Computed values

HSE06 hybrid DFT predicts that Pd substituting for Pt (site 1 of 3) in La2Pt4Al3Si [P-4m2] (1 in 16) has a mean density of states in a window of roughly ±0.4 eV centred on E_F of 0.474 states/eV per atom.

r²SCAN+SOC predicts that Rh incorporated on the Ti sublattice (3-fold site) in titanium carbide (Ti8C5) [R-3m] (on 1 of 16 sublattice sites) has a mean density of states in a window of roughly ±0.4 eV centred on E_F of 0.506 states/eV per atom.

TASK predicts that Co incorporated on the Ru sublattice (site 4 of 9) in intermetallic Ru9Ir5 [P3m1] (with 11.1% cobalt) has a mean density of states in a window of roughly ±0.4 eV centred on E_F of 0.841 states/eV per atom, a spin polarization around the Fermi energy of -3.74 % and a highest spin magnetic moment among all atomic sites of 2.076 μB.

MS1 predicts that a neutral Cu-on-Rh antisite defect in intermetallic Rh4Cu5 [I4/mmm] (27 atoms/cell) has a mean density of states in a window of roughly ±0.4 eV centred on E_F of 0.998 states/eV per atom.